| formula | symmetry | theory | reflectance at a wavelength of 450 nm [%] | reflectance at a wavelength of 550 nm [%] | reflectance at a wavelength of 633 nm [%] | reflectance at a wavelength of 650 nm [%] |
|---|---|---|---|---|---|---|
| CoHf2Zr | Pnma, no. 62 | r²SCAN | 55 | 55 | 56 | 57 |